Computed values

Crystal & Space group & System & Method & Remark & Result \\
\hline
GaInO$_{4}$Zn & P2/m, #10 & gallium-on-zinc antisite (GaZn), Ga and Zn ordered in rows, charge +1, atom: Ga with 5 O at 1.87 to 2.25 Å, part of the defect & PBEsol ΔSCF on r2SCAN geometries & such values missed their lab check, which had only other elements & Ga 2p core-electron binding energy shift (ΔCEBE) relative to the pristine lattice 0.60 eV \\
reaction Mo((CH3)3CN)2(N(CH3)2)2* → Mo(CH3C(CH2)(CH3)N)((CH3)3CN)(N(CH3)2)2* + H* on Mo(110) precovered with 9.1 NH per nm² & - & 1.75 nm² cell & harmonic transition-state theory on r2SCAN+rVV10//rev-vdW-DF2 & the same calculation in rev-vdW-DF2 missed its lab check on clean surfaces' barriers; it may split as it lands; the layer rearranges into a higher form than its reference, and a lower one may exist; getting through the layer probably has a higher barrier; may be too fast, as any rise to the separated fragments isn't counted & base-10 logarithm of the forward reaction rate constant in s⁻¹ at 200 °C 7.2; base-10 logarithm of the forward reaction rate constant in s⁻¹ at 300 °C 7.1; base-10 logarithm of the forward reaction rate constant in s⁻¹ at 400 °C 7.1 \\
beta-N$_{4}$Si$_{3}$ & - & sulfur incorporated on the nitrogen sublattice (SN), on the N site with 3 Si neighbours at a mean 1.74 Å, net spin 0 μB at charge -1 and 1 μB at charge -2, in a metastable form at charge -1 & HISS & it has rearranged away from the named sites; one charge is never the lowest (negative U); such values missed their lab check & vertical emission energy for radiative capture of an electron by the defect in charge state -1 0.28 eV; vertical defect-to-conduction-band transition energy, initial charge -2 2.88 eV; E$_{em}$^vert (h⁺ capture, initial q = -2) 3.75 eV; Franck-Condon photoionization energy for hole release from charge -1 6.35 eV \\
the reaction SiClCH2CHCH2* → SiCH2CHCH2* + Cl* on Si-terminated CoSi2(111) & - & - & harmonic transition-state theory on optB88-vdW//rev-vdW-DF2 & the same calculation in rev-vdW-DF2 missed its lab check on barriers; the saddle has no imaginary mode on a rigid slab & base-10 logarithm of the forward reaction rate constant in s⁻¹ at 200 °C 4.2; base-10 logarithm of the forward reaction rate constant in s⁻¹ at 300 °C 5.8; base-10 logarithm of the forward reaction rate constant in s⁻¹ at 400 °C 7.0; log10 of the site-normalized backward rate constant in s⁻¹ at unit coverages, 300 °C 6.8 \\
O-site F in amorphous In-Zn mixed oxide ([In]:[Zn] = 1:1) & - & at an O site originally bonded to Zn at 1.86 Å, Zn at 1.88 Å, In at 2.07 Å, Fermi level at the conduction band minimum, against ½F2 and ½O2 & HSE06 & a learned potential made the glass; not checked against measurements; one site in one model & defect formation energy E^f[X^q] for q = +1 -0.92 eV; defect formation energy E^f[X^q] for q = -1 0.34 eV \\
aqueous conversion of [Cu(CH2N5)2(H2O)3] (square pyramidal, doublet, ligand bound by 2 ring N) to [Cu(CH2N5)2(H2O)2] (square planar, doublet, ligand bound by 2 ring N) & - & balanced by liquid water; ligand, in any protonation state: 5-aminotetrazolate & ωB97M-V/SMD//B3LYP-D4 with no outer waters & not checked against measurements & standard Gibbs energy change (ΔG°, 25 °C) 9.0 kJ/mol \\
reaction CNH2* → NH2* + C* on Si-terminated TiSi(210) (axes b < c < a) & - & - & RPBE//rev-vdW-DF2 & not checked against measurements; the surface itself rearranges & surface reaction energy ΔE, each adsorbate in its own cell 0.31 eV \\
CrB-type AlZr & Cmcm, #63 & axes a < c < b & PBEsol + Boltzmann transport with electron-phonon scattering & the same calculation in r2SCAN missed its lab check on Hall coefficients for a constant mean free path; so anisotropic that a polycrystal's value can lie far from the mean & ordinary low-field Hall coefficient R$_{H}$ for B ∥ a at 295 K (negative for electrons) 13.0 ×10⁻¹⁰ m³/C; ordinary Hall coefficient for B ∥ b and ω$_{cτ}$ ≪ 1 at 295 K (R$_{H}$ < 0 for electrons) 1.37 ×10⁻¹⁰ m³/C; low-field ordinary R$_{H}$ (295 K, H ∥ c) 1.30 ×10⁻¹⁰ m³/C; ordinary R$_{H}$ at 295 K (low-field limit, directional average, negative if electron-like) 5.23 ×10⁻¹⁰ m³/C; 295 K Hall mobility calculated from directional means (phonon scattering only) 15 cm²/(V s) \\
CCOH adsorbed on Ru(10-15) & - & - & optB88-vdW//rev-vdW-DF2 & the same calculation in rev-vdW-DF2 missed its lab check & ΔE$_{f}$ (vs. CH$_{4}$(g), H$_{2}$O(g), H$_{2}$(g)) 1.90 eV \\
NZr & Fm$\bar{3}$m, #225 & vacancy-assisted silver migration, on Zr's site, paired with a vacancy of Zr & r2SCAN & - & Bader charge on Ag at the saddle point 0.35 e; magnetic moment of Ag at the transition state 0.0 μ_B; V$_{rel}$ (saddle point) 5.8 Å3; closest Ag-N contact in the saddle-point configuration 2.20 Å; closest Ag-Zr contact in the saddle-point configuration 2.69 Å \\
wurtzite GaN & - & iron incorporated on the gallium sublattice paired with the hydrogen interstitial (Fe$_\text{Ga}$–H$_\text{i}$), charge +1, C3v symmetry, atom: the defect's H, with 1 N and 1 Fe as neighbours & r2SCAN & - & bond angle θ(N-H-Fe) 180 degrees \\
M-phase (P21/c) ZrO$_{2}$ ($\bar{1}$11) film with 5 layers of metal ions and vacuum on both sides & - & with 4 HF taken up on each face per 44 Å² cell & r2SCAN+rVV10 & not checked against measurements; sensitive to the arrangement of H; the k-mesh can miss a band edge & mean IE of the two faces 6.81 eV; mean of the top- and bottom-surface EAs 2.52 eV; calculated VBM–CBM gap (counting any surface states) 4.3 eV \\
4H-CSi & - & aluminum interstitial (Al$_\text{i}$), 4H polytype, charge +3, no free-carrier scattering, averaged over directions & r2SCAN + T-matrix and Boltzmann transport & this method missed its lab check on dopants that give free carriers; the defect's scattering is probably a little low & defect density threshold for 10% suppression of κ$_{ph}$ at room temperature 9.4e+18 cm⁻³; defect density threshold for 50% suppression of κ$_{ph}$ at room temperature 2.2e+20 cm⁻³ \\
hydroxylated anatase TiO$_{2}$(001) surface with a terminal OH density of 4.7 nm⁻² & - & reaction O-Ti(NMe2)3* + H2O → O-Ti(NMe2)2(OH)* + HNMe2 (co-reactant's ligand exchange; following O-H* + Ti(NMe2)4 → O-Ti(NMe2)3* + HNMe2; the grafted Ti is bonded to one O of the surface), 1.28 nm² cell & r2SCAN+rVV10 & not checked against measurements & ΔE$_{ads}$ before reaction (negative if bound) -0.70 eV; reaction energy from separated reactants to separated products -0.44 eV; reaction energy from separated reactants to separated products, best site found -0.69 eV; reaction energy to the adsorbed product state, referenced to the separated reactants, before desorption -0.87 eV; desorption energy of the gaseous product 0.43 eV \\
Si(100)-(2×1), with one Cl on each dimer atom & - & etch step (*Ge)(*Si)SiCl2 + HCl(g) → (*Ge)SiCl3 + *SiH (HCl breaking the Si-Si back bond; once the site has reacted with 1 Cl2; Ge in place of one of the site's Si neighbours), 1.18 nm² cell & HSE06-D3(BJ)//r2SCAN+rVV10 & includes the strain of a crowded layer; its k-points omit Γ, so the gap may be too wide & calculated pre-reaction bandgap of the thin slab with surface states 1.93 eV; HOMO level of the slab before the etch step (E$_{vac}$ = 0) -6.42 eV; LUMO level of the slab before the etch step (E$_{vac}$ = 0) -4.49 eV; calculated gap between the highest occupied and lowest unoccupied levels of the thin slab, surface states included, after the step and loss of any gaseous product 2.09 eV; highest occupied eigenvalue of the reacted slab, referenced to the vacuum level, with no gas-phase products present -6.49 eV; vacuum-referenced energy of the slab's lowest unoccupied state after reaction and desorption of any volatile product -4.40 eV \\
amorphous indium gallium oxide with an atomic In:Ga ratio of 3:1 & - & O atom (neighbours In at 2.03 Å (which has 6 O), In at 2.06 Å (4 O), In at 2.39 Å (6 O), In at 2.42 Å (6 O); 2.51 Å from the defect) at an O vacancy holding two H (charge 0; as two H on metals; the missing O was bonded to 3 In; nearest metals In at 1.9 Å, In at 2.1 Å, In at 2.1 Å, In at 3.7 Å and In at 3.7 Å) & LAK ΔSCF on r2SCAN geometries & not checked against measurements; a learned potential made the glass & core-electron binding energy shift ΔCEBE of O 1s from the O mean in the defect-free film -0.48 eV \\
a polycrystalline bcc W interconnect line with a 2 nm nonconducting liner & - & trench twice as deep as wide, 295 K, diffuse walls, grains as long as the conductor is wide & PBEsol + SOC + a Boltzmann-Landauer line model & not checked against measurements; some of the line model's inputs missed their lab checks & normalized line resistance R/L for a 10 nm trench width 3980 Ω/μm; normalized line resistance R/L for a 15 nm trench width 848 Ω/μm; normalized line resistance R/L for a 20 nm trench width 323 Ω/μm; normalized line resistance R/L for a 50 nm trench width 22.5 Ω/μm \\
alpha-Al$_{2}$O$_{3}$ & - & phosphorus incorporated on the oxygen sublattice (PO), neutral, 1 unpaired electron & r2SCAN & - & distance of the phosphorus atom from its nominal lattice position 0.18 Å \\
bixbyite In$_{2}$O$_{3}$ & - & hydrogen interstitial paired with the oxygen self-interstitial (H$_\text{i}$–O$_\text{i}$), charge +1, C1 symmetry, local vibrational mode: the 3rd highest of 4, a bend or wag of H across its bond to O & r2SCAN & - & vibrational frequency in the harmonic approximation 1016 cm⁻¹; harmonic vibrational frequency (80-site supercell, single k-point) 1011 cm⁻¹; harmonic frequency with the defect's H replaced by D 741 cm⁻¹ \\
amorphous HfO2 with 6.7 OH per nm², after replacing 1.7 OH per nm² by F & - & 1.20 nm² cell & r2SCAN+rVV10 & one patch of a glass that a learned potential made & E$_{vac}$(modified) − E$_{vac}$(unmodified), each relative to the potential deep in the slab 0.46 eV \\
the aqueous equilibrium [La(HO2)(H2O)7]²⁺ + HO2⁻ ⇌ [La(HO2)2(H2O)5]⁺ + 2 H2O & - & ligand, in any protonation state: peroxide & ωB97M-V/SMD//B3LYP-D4 with no outer waters & this method missed its lab check; the method's mean absolute error on like measurements is 8.1 log units & log K for binding at 25 °C 7.8; standard-state reaction Gibbs free energy (25 °C) -44.6 kJ/mol \\
α-cristobalite SiO2(101) with 4.9 single silanols per nm² & - & band of the N-C stretch of CH2 bonded to C and N (mixed with the N-C stretch of CH3 bonded to N; skeletal bend at Hf bonded to three N and two O; the higher in wavenumber of 2 such; one mode per cell) at the reacting site after the step O-H* + Hf(NEtMe)4 → O-Hf(NEtMe)3* + HNEtMe, 1.6 nm² cell & rev-vdW-DF2 & such values missed their lab check in r2SCAN+rVV10; the product may have lower forms & vibrational frequency in the harmonic approximation 1146 cm⁻¹ \\
solution-phase reaction H$_{2}$O$_{2}$ + [Hf(O$_{2}$)(OH)$_{4}$(H$_{2}$O)]²⁻ → H$_{2}$O + [Hf(HO$_{2}$)(O$_{2}$)(OH)$_{3}$(H$_{2}$O)]²⁻ (solvent: water) & - & ligand, in any protonation state: peroxide & r2SCAN-D4/SMD//B3LYP-D4 with no outer waters & not checked against measurements, and ωB97M-V/SMD's mean absolute error on binding constants is 8.1 log units & logarithmic equilibrium constant log K at 25 °C 3.7 \\
amorphous hydrogenated silicon carbonitride (a-SiCN:H) containing 21 at.% hydrogen (Si$_{46}$N$_{32}$C$_{26}$H$_{28}$ model) & - & reaction Si-N + HF → Si-F + H-N of one molecule with one Si-N bond, at one 1.73 Å bond picked as typical, with the attacked Si bonded to 2 N and 2 C, and the leaving N to 3 Si at angles of 121° and 122° to the bond & r2SCAN on r2SCAN+rVV10 geometries & the same calculation in r2SCAN+rVV10 missed its lab check on reaction energies; the glass is a bond-switching model; this glass's gap and easiest reactions may be those of defects; the attacked bond doesn't fully break & energy of the product minus that of the free molecule plus the empty glass 0.92 eV \\